alpha-quartz O₂Si, pair made of Sn on the Si site and a vacant O site (Sn_Si–Va_O), charge -1, spin 1/2, about C1 symmetry, nucleus: Sn with 3 O at 2.02 to 2.04 Å, part of the defect and with the most spin
functional: hybrid DFT (HSE06)
remark: the isotropic part lacks core polarization
principal ¹¹⁹Sn hyperfine coupling constant of smallest magnitude: -7886 MHz
intermediate-magnitude principal value of the ¹¹⁹Sn hyperfine tensor: -7964 MHz
largest-magnitude ¹¹⁹Sn A-tensor principal component: -8581 MHz

rutile O₂Sn, Al on the Sn site (Al_Sn), charge +1, spin 1, about C1 symmetry, nucleus: Sn with 6 O at 2.06 to 2.09 Å, 3.68 Å from the atom with the most spin
functional: hybrid DFT (HSE06)
remark: the isotropic part lacks core polarization
principal ¹¹⁹Sn hyperfine coupling constant of smallest magnitude: 14.3 MHz
intermediate-magnitude principal value of the ¹¹⁹Sn hyperfine tensor: 15.0 MHz
largest-magnitude ¹¹⁹Sn A-tensor principal component: 15.3 MHz